DFT results

At the transition-state theory on ωB97M-V//r2SCAN+rVV10 level, the etch step (*Ge)2(*SiH)GeH + HF(g) → (*Ge)2(*SiH)GeF + H2(g) (HF replacing H) on 2×1-reconstructed Si0.5Ge0.5(100) surface, one H per dimer atom (surface area of 1.22 nm² per cell) (remark: r2SCAN+rVV10 missed its lab check on barriers; a lower path may exist; one random arrangement of the alloy) shows a log10 of the rate of crossing the barrier in s⁻¹ (from the gas at 1 Torr, per free site, 25 °C) of -20.4, a log10 of the rate of crossing the barrier in s⁻¹ (from the gas at 1 Torr, per free site, 250 °C) of -10.0, a log10 of the rate of crossing the barrier in s⁻¹ (from the gas at 1 Torr, per free site, 600 °C) of -4.4, a log10 of the rate constant of crossing the barrier in s⁻¹ (from the adsorbed state, 25 °C) of -14.6 and a log10 of the rate constant of crossing the barrier in s⁻¹ (from the adsorbed state, 250 °C) of -3.0. According to transition-state theory on r2SCAN+rVV10, the etch step (*CH2)(*O)2SiF + HF(g) → (*CH2)(*O)SiF2 + *OH (HF breaking the Si-O back bond; CH2 in place of one of the site's O neighbours) on single-silanol-terminated (101) surface of α-cristobalite SiO2 with a hydroxyl density of 4.9 nm⁻² (simulation cell of 1.63 nm²) (remark: this method missed its lab check on barriers) has a log10 of the rate of crossing the barrier in s⁻¹ (from the gas at 1 Torr, per free site, 250 °C) of -6.5, a log10 of the rate of crossing the barrier in s⁻¹ (from the gas at 1 Torr, per free site, 600 °C) of -2.9, a log10 of the rate constant of crossing the barrier in s⁻¹ (from the adsorbed state, 25 °C) of -14.5, a log10 of the rate constant of crossing the barrier in s⁻¹ (from the adsorbed state, 250 °C) of -2.9 and a log10 of the rate constant of crossing the barrier in s⁻¹ (from the adsorbed state, 600 °C) of 3.3. According to transition-state theory on HSE06-D3(BJ)//r2SCAN+rVV10 with a ωB97M-V cluster correction, the etch step Cl2(g) → Cl (held as an anion, near the surface but with no covalent bond to it) + Cl (on the site's own Si and its neighbour Si), with the surface's Si-Si (the named bond) parted (the first reaction of Cl2 near the Si-Si dimer bond of (*Ge)(*Si)(*SiCl)SiCl; Ge in place of one of the site's Si neighbours) on Si(100)-(2×1) slab fully Cl-capped at the dimers, one Cl per dimer atom (surface area of 1.18 nm² per cell) (remark: r2SCAN+rVV10 missed its lab check on barriers; another bond may react more easily) has a log10 of the rate of crossing the barrier in s⁻¹ (from the gas at 1 Torr, per free site, 25 °C) of -11.9, a log10 of the rate of crossing the barrier in s⁻¹ (from the gas at 1 Torr, per free site, 250 °C) of -5.8, a log10 of the rate of crossing the barrier in s⁻¹ (from the gas at 1 Torr, per free site, 600 °C) of -2.3, a log10 of the rate constant of crossing the barrier in s⁻¹ (from the adsorbed state, 25 °C) of -5.1 and a log10 of the rate constant of crossing the barrier in s⁻¹ (from the adsorbed state, 250 °C) of 2.0. At the transition-state theory on RPBE//r2SCAN+rVV10 level, the reaction Si2H6(g) → SiH3* + SiH3* (dissociative adsorption; the two halves go to the two atoms of one dimer) at whichever two nearby dimer atoms give the lowest path (bare Ge and bare Ge) on bare germanium (001) wafer surface, 2×1 reconstructed (A = 2.56 nm² per surface cell) (remark: r2SCAN+rVV10 missed its lab check on barriers; a lower path may exist) shows a log10 of the rate of crossing the barrier in s⁻¹ (from the gas at 1 Torr, per free site, 300 °C) of -8.0, a log10 of the rate of crossing the barrier in s⁻¹ (from the gas at 1 Torr, per free site, 400 °C) of -6.5 and a log10 of the rate of crossing the barrier in s⁻¹ (from the gas at 1 Torr, per free site, 500 °C) of -5.3.